DFT results

1. KBaCrO3 (Cmce): PBE+U lattice constant a 5.904 Å, lattice constant b 11.64 Å, lattice constant c 13.04 Å
2. In3Ga5TeSe7 (Cm), (100) plane strained biaxially by +1.6%: PBE+D3(BJ) lattice constant a 33.12 Å, lattice constant b 3.963 Å, lattice constant c 6.871 Å, density 5.169 g/cm³, mean distance to the nearest neighbour 2.532 Å, shortest distance from Te to its first shell of neighbours 2.649 Å
3. MgZn2O3 (P-3m1), +3% biaxial strain in the (0001) plane: PBEsol lattice constant a 3.102 Å, lattice constant c 7.188 Å, density 5.629 g/cm³, mean distance to the nearest neighbour 2.148 Å, shortest distance from Zn to its first shell of neighbours 2.159 Å, longest distance from Zn to its first shell of neighbours 2.168 Å
4. ScCu2InO4 (C2/m), -1.5% biaxial strain in the (001) plane: PBEsol lattice constant a 11.38 Å, lattice constant b 3.204 Å, lattice constant c 5.731 Å, density 5.623 g/cm³, mean distance to the nearest neighbour 1.884 Å, shortest distance from O to its first shell of neighbours 1.800 Å